Computed values

According to PBE0@PBE, cubic perovskite yttrium orthoaluminate has a theoretical band gap of 5.4 eV.

According to PBEsol, As1 Ca2 H3 O6 [P$\bar{6}$2m] has a volume of 11 Å³/atom.

At the MACE-MPA-0 (machine-learned potential) level, ordered PdGe$_{0.25}$Si$_{0.75}$ [Pm] shows a volume of 15 Å³/atom.

At the PET-OMat-S (machine-learned potential) level, HgMg3S3Se [P3m1] shows an energy of formation of -1.1 eV/atom.